First-principles data

DFT (r2SCAN) gives V3B7 (P6/m) a modulus of rigidity of 244 GPa and a Young modulus of 565 GPa.
r2SCAN+rVV10 gives Pb3Hf2O9F2 (C2/c) a modulus of rigidity of 50 GPa and a Young modulus of 129 GPa.